We ran r2SCAN on a neutral missing Si atom (3-fold site) in Sr3Si5 (P31m, no. 157) (48-atom supercell) and found that its near-Fermi-level density of states (DOS, window half-width ≈ 0.4 eV) is 0.322 states/eV per atom. We ran LDA on Cu2CaO3 (Pmmn, no. 59) and found that its near-Fermi-level density of states (DOS, window half-width ≈ 0.4 eV) is 0.306 states/eV per atom.